Calculated properties

hybrid DFT (HSE06) run on cubic yttrium sesquioxide, Mnᵢ diffusion, path: the lowest for long-range travel, charge +2 (remark: a rival form or path lies close; not checked against measurements) finished: migration volume (positive if pressure raises the barrier) = -0.7 Å³
DFT (r2SCAN) run on diamond cubic elemental silicon (Fd3̄m), complex of substitutional selenium and the chlorine interstitial (Se(Si)–Clᵢ), charge 0, Cs symmetry, atom: the defect's Cl, with 1 Si as neighbours (remark: a nearby empty level may soften the modes too much) finished: on-site force constant (stiffest axis, with all other atoms held) = 24.2 eV/Å², on-site force constant (middle axis, with all other atoms held) = 1.48 eV/Å², on-site force constant (softest axis, with all other atoms held) = 0.60 eV/Å²
r2SCAN+rVV10 on rev-vdW-DF2 geometries run on bare Ta(110), ordered monolayer of the phosphonic acid C11H25O3P (R-PO(OH)2 → RPO3H* + ½ H2, R = undecyl), 5.21 molecules per nm², 2 per cell (remark: not checked against measurements) finished: reaction energy per molecule (from the uncoated surface and the gas, negative if favourable) = -4.12 eV, work function of the uncoated surface = 5.00 eV
TASK run on a Ga vacancy near the interface of Al2SiO5 on GaN(0001), 0.8 Å into the GaN from interface 1, the Ga face, (0001), of GaN against Al2SiO5, at a site bonded to 3 N + 1 O (remark: one site in one model; the defect moves or rebonds away from this site; includes a wider rearrangement of the stack; not converged with the cell's size; a broken-symmetry spin state; the same calculation in HSE06 missed its lab check) finished: effective correlation energy U (charge +1) = -0.70 eV
hybrid DFT (HSE06) run on quartz (silicon(IV) oxide) (P3₂21), complex of sulfur replacing oxygen and an oxygen self-interstitial (S(O)–Oᵢ), lowest-energy structure taken separately for each charge (remark: not checked against measurements) finished: change in formation energy at a hydrostatic volume change of -1.5% (charge -2, Fermi level at the valence band top) = 187 meV, change in formation energy at a hydrostatic volume change of +1.5% (charge -2, Fermi level at the valence band top) = -185 meV, change in formation energy at +2% biaxial strain in the (001) plane (charge -2, Fermi level at the valence band top) = -484 meV, change in formation energy at -1% strain under uniaxial stress along [100] in the most favourable orientation (charge -2, Fermi level at the valence band top) = 66 meV, change in formation energy at +1% strain under uniaxial stress along [100] in the most favourable orientation (charge -2, Fermi level at the valence band top) = -174 meV
r2SCAN+rVV10 run on amorphous Si₄₀O₇₀ cell representing SiOₓ at x = 1.75, reaction Si-Si + NH3 → Si-NH2 + H-Si of one molecule with one Si-Si bond, at one 2.37 Å bond picked for a low transition state, with the attacked Si bonded to 3 O and 1 Si, and the leaving Si to 3 O and 1 Si at angles of 107°, 110° and 112° to the bond, at the transition state (remark: the glass is a bond-switching model) finished: Bader charge of the attacked Si = 3.21 e, Bader charge of the leaving Si = 1.95 e, Bader charge of the molecule's N = -1.50 e, Bader charge of the transferred H = 0.41 e
DFT (r2SCAN) run on V_O+N near the interface of the HfO₂/SiO₂/Si(001) stack, 0.1 Å from the upper (001) face of Si, interface 1, into amorphous SiO₂ (remark: one site in one model; one charge is only metastable; the same calculation in HSE06 missed its lab check) finished: transition level above valence band of Si (+1/0) = -0.09 eV
r2SCAN on r2SCAN+rVV10 geometries run on amorphous HfO₂ surface with OH at an areal density of 6.7 nm⁻², Cl atom (in Cl5W; bonded to W; Cl-W 2.34 Å) of reacted WCl6 (split into Cl5W (on Hf and O) and Cl (on Hf)), areal coverage of 0.84 per square nanometer (remark: one small patch, and a learned potential made the glass; other products may be lower; less sure, as electrons probably drifted into a level that the hole pulls down) finished: Bader charge of Cl (with the core hole, counting its charge) = 0.09 e, adsorbate's gain of Bader electrons with the core hole (which overstates the charge transfer) = 0.24
hybrid DFT (HSE06) run on cubic gallium monoarsenide, complex of carbon replacing arsenic and an arsenic vacancy (CAs–VAs), charge +1, spin 1/2, about Cs symmetry, nucleus: Ga with 3 As at 2.41 Å, 4.27 Å from the atom with the most spin, mean of 2 alike (remark: this charge is never the stable one) finished: net spin on the atom (in its Voronoi cell) = 0.123 electrons, net s spin on the atom (in its PAW sphere) = 0.003 electrons, net p spin on the atom (in its PAW sphere) = 0.046 electrons, net d spin on the atom (in its PAW sphere) = 0.001 electrons
DD-r2SCAN run on alpha-Al2O3 (R-3c), Ni on Al's site, net spin 0 μB at charge +1 and 1 μB at charge 0 finished: mass-weighted displacement ΔQ between the charge states (+1/0) = 1.29 amu^½ Å, largest displacement of an atom between the charge states (+1/0) = 0.16 Å
r2SCAN+rVV10 on rev-vdW-DF2 geometries run on bare monoclinic ZrO2(001), ordered monolayer of the sulfonic acid C10H5F17O3S (R-SO3H → RSO3* + H*, R = 1H,1H,2H,2H-perfluorodecyl, H* on a surface anion), 1.86 molecules per nm², 1 per cell (remark: not checked against measurements; the surface may rebuild to a lower form; includes a rearrangement of the surface) finished: reaction energy per molecule (from the uncoated surface and the gas, negative if favourable) = -4.05 eV
DFT (r2SCAN) run on amorphous indium zinc oxide with an atomic In:Zn ratio of 1:1, In atom (bonded to 6 O; 2.72 Å from the defect) at interstitial H (charge -1; as a hydroxyl; nearest metals In at 2.6 Å, In at 2.7 Å, In at 3.2 Å, In at 3.2 Å and In at 3.4 Å) (remark: such values missed their lab check, which had only other elements; a learned potential made the glass; it may ionize in a larger cell; metals trap two of the electrons, and in HSE06 such forms are almost never as stable as charge +1) finished: quadrupole coupling C_Q of ¹¹⁵In = -176 MHz, field-gradient asymmetry η = 0.84
r2SCAN+rVV10 run on bare Rh(111), surface Rh atom (bonded to H and 9 Rh, and to C of the adsorbate; 0.2 Å above the adsorbate-free surface's top heavy atom) beside the adsorbed product of the step OMe* → H2C=O* + H* (earlier: OMe is adsorbed alone), coverage 1.01 per nm² (remark: the product may have lower forms) finished: bond length Rh-H = 1.80 Å, shortest bond length Rh-Rh = 2.71 Å, longest bond length Rh-Rh = 2.78 Å, bond length Rh-C (to the adsorbate) = 2.06 Å
DFT (r2SCAN) run on amorphous indium gallium oxide with an atomic In:Ga ratio of 1:1, Ga atom (bonded to 4 O; 2.90 Å from the defect) at an O vacancy (charge +2; the missing O was bonded to 1 In and 2 Ga; nearest metals In at 2.4 Å, Ga at 2.9 Å, In at 3.3 Å, Ga at 3.4 Å and Ga at 3.5 Å) (remark: such values missed their lab check; a learned potential made the glass; includes a lasting rearrangement of the glass) finished: quadrupole coupling C_Q of ⁷¹Ga = 26.2 MHz, field-gradient asymmetry η = 0.74
r2SCAN+rVV10 run on amorphous GeS2, reaction S-S + H2O → S-OH + H-S of one molecule with one S-S bond, at one 2.05 Å bond picked as typical, with the attacked S bonded to 1 S and 1 Ge, and the leaving S to 1 S and 1 Ge at an angle of 101° to the bond, in the product (remark: a learned potential made the glass) finished: Bader charge of the attacked S = 0.23 e, Bader charge of the leaving S = -0.32 e, Bader charge of the molecule's O = -1.15 e, Bader charge of the transferred H = 0.03 e
binary-encounter-Bethe (BEB) theory on G0W0 levels//ωB97X-D3(BJ) run on gaseous B(NMe2), name: (dimethylamido)boron (remark: not checked against measurements) finished: total electron-impact ionization cross section at 70 eV = 10.1 Å², total electron-impact ionization cross section at 100 eV = 9.76 Å², total electron-impact ionization cross section at 200 eV = 7.68 Å², total electron-impact ionization cross section at 500 eV = 4.48 Å², total electron-impact ionization cross section at 1000 eV = 2.71 Å²
DFT (r2SCAN) run on a-InGaZnO (In:Ga:Zn = 1:4:1), O vacancy holding one H (charge 0; as H on metal; the missing O was bonded to 1 In, 1 Ga and 1 Zn; nearest metals Zn at 2.3 Å, Ga at 2.4 Å, In at 2.6 Å, Ga at 2.9 Å and Zn at 3.1 Å) (remark: not checked against measurements; a learned potential made the glass; this form is never the stable one in HSE06) finished: standard deviation of the whole ESR pattern from In, Ga and H hyperfine splittings = 93.0 mT, standard deviation of the whole ESR pattern from In, Ga and H hyperfine splittings (without the nucleus that adds most) = 7.7 mT, participation ratio of the spin (as a share of a cell of about 170 atoms) = 0.037
one-shot HSE06 on r2SCAN+rVV10 orbitals and geometries run on vacuum-separated Hf₀.₅Zr₀.₅O₂ (001) slab containing 6 cation layers and constructed from the monoclinic structure (space group P21/c), layer-ordered Hf/Zr, (2×1) surface cell, no adsorbates, 1 Zn on Hf sites with 1 O vacancy per 53 Å² cell, dopants one cation layer below the surface on the face with the lower pre-doping vacuum level (remark: not checked against measurements) finished: solution energy (taking up wurtzite ZnO and giving off monoclinic HfO2) = 0.835 eV per Zn
hybrid DFT (HSE06) run on YAG (Y3Al5O12) (Ia-3d), Na on Y's site (remark: the host's gap may be too narrow) finished: transition level above valence band (+2/+1) = 0.35 eV, transition level below conduction band (+2/+1) = 5.94 eV, transition level above valence band (+1/0) = 0.76 eV, transition level below conduction band (+1/0) = 5.52 eV, transition level above valence band (0/-1) = 1.09 eV, transition level below conduction band (0/-1) = 5.20 eV
r2SCAN ΔSCF run on a-InGaZnO (In:Ga:Zn = 1:1:2), O atom (of those within 4 Å) whose 1s level changes most at an O vacancy holding one H (charge -1; with two electrons trapped on metals) (remark: not checked against measurements; a learned potential made the glass; most sites may ionize in a larger cell; some sites include a lasting rearrangement of the glass; most sites are probably less stable than at charge +1) finished: scatter (1σ) of the core-level O 1s binding-energy shift (over 29 sites) = 0.59 eV
HSE06 on r2SCAN geometries run on amorphous indium gallium oxide with an atomic In:Ga ratio of 1:2, Ga atom (bonded to 6 O; to 5 O without the defect; 3.88 Å from the defect) at an O vacancy holding one H (charge -1; as H on metal; the missing O was bonded to 3 In and 1 Ga; nearest metals Ga at 1.8 Å, In at 2.2 Å, In at 2.4 Å, In at 2.7 Å and Ga at 2.8 Å) (remark: such values missed their lab check; a learned potential made the glass; metals trap two of the electrons, and in HSE06 such forms are almost never as stable as charge +1; includes a lasting rearrangement of the glass) finished: quadrupole coupling C_Q of ⁷¹Ga = -11.0 MHz
PBEsol on rescaled r2SCAN geometries run on gold (Au) (Fm3̄m), (111) cleavage with Ni replacing Au atoms at the fracture plane, 3.39 Ni atoms/nm² (1 per 4 primitive surface cells), charge-neutral supercell, cleaved between atomic layers 2.38 Å apart (remark: not checked against measurements; may be of another magnetic state) finished: change in the rigid work of separation per Ni atom (from the pure crystal's) = 0.62 eV, peak traction (in rigid separation, estimated at r2SCAN's peak opening) = 18.7 GPa, relative change in the peak traction (from the pure crystal's, estimated at r2SCAN's peak opening) = 21.3 %
r2SCAN on HSE06 geometries run on h-boron nitride (P6₃/mmc), complex of aluminum replacing boron and carbon replacing boron (AlB–CB), at the measured lattice, charge 0, spin 1/2, about C1 symmetry, nucleus: B with 3 N at 1.41 to 1.49 Å, 2.58 Å from the atom with the most spin finished: quadrupole coupling eQVzz/h of ¹¹B = 3.40 MHz, net spin on the atom (in its Voronoi cell) = 0.043 electrons
DD-r2SCAN run on 4H-carborundum, complex of arsenic replacing silicon and a silicon vacancy (AsSi–VSi), lowest-energy structure taken separately for each charge (remark: the spin is unsure; not checked against measurements) finished: lowest principal value of the elastic dipole (positive if it expands the crystal) (charge -1, Fermi level at the valence band top) = 4.3 eV, middle principal value of the elastic dipole (positive if it expands the crystal) (charge -1, Fermi level at the valence band top) = 5.7 eV, highest principal value of the elastic dipole (positive if it expands the crystal) (charge -1, Fermi level at the valence band top) = 11.6 eV